Formula; Space group; Case; Theory; Remark; Result
CH adlayer on Si-terminated CoSi₂(111); -; 1.12 nm² cell; rev-vdW-DF2; the surface itself rearranges; "work function of the adsorbate-covered surface at 8.1 per nm² 4.27 eV; adsorbate Bader charge, averaged over the adlayer, at 8.1 adsorbates/nm² -1.53 e; work function of the adsorbate-covered surface at 9.9 per nm² 4.08 eV; adsorbate Bader charge, averaged over the adlayer, at 9.9 adsorbates/nm² -1.55 e; work function of the adsorbate-covered surface at 10.8 per nm² 4.06 eV; adsorbate Bader charge, averaged over the adlayer, at 10.8 adsorbates/nm² -1.58 e"
gaseous Ni(O2CH)2; -; name: bis(formato)nickel; B2GP-PLYP-D3(BJ)//ωB97X-D3(BJ); "the singlet is spin-contaminated, so the true gap may differ much; a ground state's spin is unsure"; ΔE_elec(singlet − triplet) 0.28 eV
gas-phase reaction Sb(CF3)Cl2 → SbCl2 + CF3; -; -; a collision-limit estimate on CCSD(T)//PBE0-D3(BJ); not checked against measurements; "upper bound on log10(k∞/s⁻¹) at 200 °C -5.3; upper bound on log10(k∞/s⁻¹) at 300 °C -1.1; upper bound on log10(k∞/s⁻¹) at 400 °C 1.9"
bare (001) surface of the monoclinic polymorph of WO₃; -; ordered monolayer of the amine C18H39N (R-NH2 → RNH2*, R = octadecyl), 1.84 molecules per nm², 1 per cell; rev-vdW-DF2; -; "number of gauche dihedrals in the tail chains 0 per cell; average number of bonds to the surface 1 per molecule; bond distance between the adsorbate N and the surface W 2.36 Å"
F_O in amorphous In-Ga-Zn-O (In:Ga:Zn = 2:1:2); -; at an O site originally bonded to Zn at 1.98 Å, In at 2.08 Å, In at 2.09 Å; HISS; "a learned potential made the glass; not checked against measurements; one site in one model"; (+1/-1) transition level below the conduction band -0.70 eV
Cl_O in amorphous In-Ga-Zn-O (In:Ga:Zn = 10:1:1); -; at an O site originally bonded to In at 2.15 Å, In at 2.15 Å, In at 2.21 Å, In at 2.21 Å; HISS; "a learned potential made the glass; not checked against measurements; one site in one model"; "energy of reaction of ½Cl₂ with the oxygen vacancy of charge 0 to give a filled site of charge +1 (Fermi level at the bottom of the conduction band, negative if energetically favourable) -1.05 eV; energy of reaction of ½Cl₂ with the oxygen vacancy of charge +2 to give a filled site of charge +1 (Fermi level at the bottom of the conduction band, negative if energetically favourable) -2.04 eV"
amorphous SiO₂ with one OH group per six Si atoms (Si₃₆O₇₅H₆ model); -; reaction Si-OH + HF → Si-F + H2O of one molecule with one Si-OH bond, at one 1.62 Å bond picked for a low transition state, with the attacked Si bonded to 4 O, and the leaving O to 1 H and 1 Si at an angle of 118° to the bond; r2SCAN+rVV10; "this method missed its lab check on reaction energies; the glass is a bond-switching model"; "reaction Gibbs energy including by-product desorption to the gas phase at 25 °C and 1 bar of each gas -0.32 eV; reaction Gibbs energy including by-product desorption to the gas phase at 400 °C and 1 bar of each gas -0.34 eV; reaction Gibbs energy including by-product desorption to the gas phase at 900 °C and 1 bar of each gas -0.36 eV"
Si-O bond breaking by OH⁻(aq) in SiO₂ modeled as a Si(OSiH₃)(OH)F-OSiH₃ cluster; -; 3 further explicit waters, etchant at 1 mol/L, associative path; B3LYP-D4/C-PCM; this method missed its lab check; Gibbs energy change at 25 °C on going from the structure at the foot of the ωB97M-V barrier to the one at its top 69.3 kJ/mol
SiOCH, modeled as methylated amorphous SiO₂ with 2.8 Si-CH₃ and 1.4 OH per nm²; -; "reaction Ru(tmm)(CO)3 → Ru(tmm)(CO)2* + CO (Ru(tmm)(CO)3 = tricarbonyl(trimethylenemethane)ruthenium) at a full inhibitor layer of methanesulfonic acid (bound by MeSO3H + OH* → CH3SO3* + H2O; 0.7 per nm²), 1.45 nm² cell, gas at 10 Pa"; transition-state theory on r2SCAN+rVV10; "not checked against measurements; one patch of a glass that a learned potential made; the slab may have a lower form; with estimated vibrations"; "base-10 logarithm of the per-site net rate in s⁻¹ at 150 °C, assuming no competing reactions -17.3; base-10 logarithm of the per-site net rate in s⁻¹ at 250 °C, assuming no competing reactions -14.2; base-10 logarithm of the per-site net rate in s⁻¹ at 350 °C, assuming no competing reactions -12.0"
MoSi₂; #139; suspended (110)-oriented film, 0.45 nm in thickness,, 2 atomic layers; RPBE on rescaled r2SCAN geometries; -; Fermi-level DOS per atom 0.664 states/(eV atom)
gas-phase dissociation TiF(NMe2) → TiF + NMe2; -; -; PBE0-D3(BJ)//ωB97X-D3(BJ); not checked against measurements; bond dissociation energy (BDE) at 0 K 3.42 eV
a-HfO₂ with a surface OH coverage of 6.7 per nm²; -; (dimethylamino)trimethylsilane adsorbed, 1.19 nm² cell; r2SCAN+rVV10; "not checked against measurements; one patch of a glass that a learned potential made"; non-dissociative adsorption energy (negative if bound) -1.17 eV
otherwise H-terminated Si(110); -; band of the Si-H stretch of SiH bonded to three Si (2 modes per cell) at the reacting site before the step SiH3Cl(g) → SiH3* + Cl* (at two bonded surface atoms (bare Si and bare Si)), 1.3 nm² cell; r2SCAN+rVV10; -; "position of the band's lowest-lying mode in the harmonic approximation 2140 1/cm; harmonic vibrational frequency of the band's highest mode 2155 1/cm"
bare W(110); -; "O atom (in C5MoO5; bonded to C; one of 3 alike) of the adsorbed product of the step Mo(CO)6 → Mo(CO)5* + CO*, coverage 0.88 per nm²"; PBEsol ΔSCF on r2SCAN+rVV10 geometries; "not checked against measurements; the product may have lower forms; a charge-transfer final state, so the main line may lie higher"; O 1s binding energy plus the adsorbate-free surface's work function, minus the 1s binding energy of O bonded to C in gaseous hexacarbonylmolybdenum -2.43 eV
wz-Al₀.₇₅Sc₀.₂₅N with O impurities on 6.25% of anion lattice sites, compensated by vacancies on 2.08% of cation lattice sites; -; (0001) film at 0% biaxial strain, one quasi-random Al35Sc12N45O3 cell; PBEsol; not checked against measurements; "a-axis lattice constant 3.228 Å; c-axis length 4.994 Å"
amorphous In-Ga-Zn oxide (In:Ga:Zn = 3:1:2); -; "O atom (neighbours Zn at 1.92 Å (which has 4 O), Zn at 2.08 Å (4 O), In at 2.17 Å (6 O), In at 2.24 Å (5 O); 1.94 Å from the defect) at an O vacancy (charge +2; the missing O was bonded to 2 In and 1 Zn; nearest metals Zn at 2.0 Å, In at 2.3 Å, In at 2.6 Å, Ga at 3.2 Å and Zn at 3.3 Å)"; LAK ΔSCF on r2SCAN geometries; "not checked against measurements; a learned potential made the glass; without the cell's charged background, about 0.2 eV higher per unit of positive charge"; O 1s XPS binding energy shift vs. the mean over O atoms in the defect-free film 0.56 eV
beta-Ga₂O₃; -; magnesium replacing gallium (Mg_Ga), octahedral Ga site, charge -1, no free-carrier scattering, averaged over directions; PBEsol (partly with r2SCAN force constants) + T-matrix and Boltzmann transport; "the same calculation in r2SCAN missed its lab check on dopants that give free carriers; the defect's scattering is probably a little low"; "κ_lat(300 K) at a defect concentration of 1×10¹⁷ cm⁻³ 17.0 W/m-K; κ_ph (T = 300 K, n_def = 1 × 10¹⁸ cm⁻³) 17.0 W/m-K; k_L (300 K, defect conc. 1e19 cm⁻³) 16.9 W/m-K; 300 K lattice thermal conductivity at a defect density of 1E20 cm-3 16.2 W/m-K; lattice thermal conductivity at 300 K for a defect concentration of 1 × 10²¹ cm⁻³ 12.8 W/m-K"
a-Si₃N₄ with an areal density of 4.3 per nm² for NH₂ and 4.3 per nm² for NH; -; "reaction N-H* + Ru(EtCp)2 → N-Ru(EtCp)* + EtCpH (Ru(EtCp)2 = bis(ethylcyclopentadienyl)ruthenium) at a full inhibitor layer of butanoic acid (bound by nPrCOOH + NH2* → C4H7O2* + NH3; 4.3 per nm²), 1.16 nm² cell, gas at 10 Pa"; transition-state theory on r2SCAN+rVV10; "not checked against measurements; from a constrained structure, not a true saddle; its edge-sharing tetrahedra may be unusually reactive; one patch of a glass that a learned potential made; the final products' energy is unknown; the slab has a lower form; with estimated vibrations"; "base-10 logarithm of the per-site net rate in s⁻¹ at 150 °C, assuming no competing reactions -65.5; base-10 logarithm of the per-site net rate in s⁻¹ at 250 °C, assuming no competing reactions -53.2; base-10 logarithm of the per-site net rate in s⁻¹ at 350 °C, assuming no competing reactions -44.9"
inward diffusion of F at the Al/Sc-terminated Al3Sc(111) surface; -; 1.1 F atoms/nm², from its most stable site on the surface to that up to 2.15 Å deep; rev-vdW-DF2; not checked against measurements; "overall classical barrier height (ZPE excluded) 1.93 eV; shift in activation energy due to zero-point vibrations -0.01 eV; attempt frequency at 300 °C 3.9e+12 s⁻¹"
a-Si:H with 10 at.% H (H₁₂Si₁₀₈ model); -; one HF molecule, at one cell's bottleneck, in a ring of 10 Si atoms, centred 2.02 Å from the nearest atom of the undisturbed glass, closest contact H to Si 2.22 Å, at the transition state; r2SCAN+rVV10; "a learned potential made the glass; bonds of the glass change; for the intact gas, which may also react with the glass; another electronic state may be lower; one of the path's saddles is unconfirmed, so the barrier may be too low"; "molecular Bader charge -0.18 e; intramolecular bond length 0.970 Å; largest atomic displacement u_max (glass atoms only) 1.02 Å; glass strain energy 1.78 eV"
P63mc GaN containing 1.2×10²¹ cm⁻³ of Zn_Ga substitutional defects (2.78% of Ga sites); -; periodic array of neutral dopants, at the undoped r2SCAN lattice, no spin-orbit coupling; LAK on r2SCAN geometries; not checked against measurements; "E_V − E_F 0.120 eV; distance of the Fermi level below the bottom of the conduction band 2.735 eV"
alpha-SnO; P4/nmm; interstitial Cu; DD-RSH-CAM + a hydrogenic model with r2SCAN's band mass; "an unsure finite-size correction; a lower state may be missing; less sure for a partly filled d or f shell; the host's gap may be too wide; this method missed its lab check"; "(+1/0) donor level above the valence band 0.49 eV; (+1/0) donor level below the conduction band 0.01 eV"
the aqueous equilibrium [VF6]⁻ + F⁻ ⇌ [VF7]²⁻; -; -; ωB97M-V/SMD//B3LYP-D4 with no outer waters; "this method missed its lab check; the method's mean absolute error on like measurements is 8.1 log units"; "common logarithm of the equilibrium binding constant at 25 °C -7.7; standard Gibbs free energy of reaction at 25 °C 44.1 kJ/mol"
Mo₃Al; #223; neutral missing aluminum atom (v_Al), removed Al referred to the pure element; RPBE on rescaled r2SCAN geometries; not checked against measurements; energy of formation 3.52 eV
polar orthorhombic (Pca21) ZrO2 with Ce on 6.25% of the cation sites; -; stress-free, one quasi-random Zr30Ce2O64 cell, uniform polarization reversal through the tetragonal structure; r2SCAN+rVV10; -; "volume per cation at the transition state 34.41 Å³; computed band gap (at the transition state) 2.58 eV"
interstitial O near the interface of amorphous HfO2 on amorphous InGaZnO4; -; 0.5 Å into the amorphous HfO2 from interface 1, bonded to 1 O + 1 Zn at charge +2, bonded to 1 Hf + 1 In + 1 Zn at charge -2, Fermi level at the VBM of amorphous InGaZnO4, against O2 molecules; HSE06; "one site in one model; its depth differs with its charge; not checked against measurements"; "formation energy of the defect with charge q = +1 -0.55 eV; formation energy of the defect with charge q = -1 3.12 eV"
dissociative electron capture by gaseous W(CO)(N₂) to form the W(N₂)⁻ anion and neutral CO; -; -; B2GP-PLYP-D3(BJ)//ωB97X-D3(BJ); "not checked against measurements; a ground state's spin is unsure"; thermochemical reaction threshold ΔE(0 K) 0.57 eV
gaseous diethoxy(methyl)silane (SiHMe(OEt)2); -; "O atom (bonded to C and Si; one of 2 alike), isolated molecule"; RPBE ΔSCF on r2SCAN+rVV10 geometries; -; "vacuum-referenced O 1s core-level binding energy calibrated against one experimental peak 537.51 eV; O 1s core-level shift with respect to O bound to 2 H atoms in gaseous H₂O -2.39 eV"
the gas-phase dissociative electron attachment e⁻ + Ga(NEt2)3 → Ga(NEt2)2⁻ + NEt2; -; -; B2GP-PLYP-D3(BJ)//ωB97X-D3(BJ); not checked against measurements; thermochemical reaction threshold ΔE(0 K) 1.70 eV
gaseous GaMe2(NHMe2); -; name: (dimethylamine)dimethylgallium; ωB97M-V//ωB97X-D3(BJ); not checked against measurements; IE_ad 4.71 eV
zinc-blende GeSi; #216; hydrogen interstitial (Hᵢ), ordered model, charge +1, no free-carrier scattering; r2SCAN + T-matrix and Boltzmann transport; "this method missed its lab check on dopants that give free carriers; the real, disordered material conducts heat much less well; rough, as an atom is too loosely held to be harmonic"; "κ_lat(300 K) at a defect concentration of 1×10¹⁷ cm⁻³ 128 W/m-K; κ_ph (T = 300 K, n_def = 1 × 10¹⁸ cm⁻³) 127 W/m-K; k_L (300 K, defect conc. 1e19 cm⁻³) 119 W/m-K; 300 K lattice thermal conductivity at a defect density of 1E20 cm-3 87.8 W/m-K; lattice thermal conductivity at 300 K for a defect concentration of 1 × 10²¹ cm⁻³ 43.9 W/m-K"
SiO2 on Si0.75Ge0.25(001) strained to Si; -; Si dangling bond (backed by two Si and one Ge, a model of the Pb1 centre) near the interface, 1.0 Å into the Si0.75Ge0.25 from interface 1, total charge 0, reaction: Si• + HF → Si-F + H; r2SCAN; "one path at one site in one model; a route with other bond changes is lower; an end point may not be fully relaxed; more than one step, with one saddle converged; not checked against measurements"; E_a,rev 1.13 eV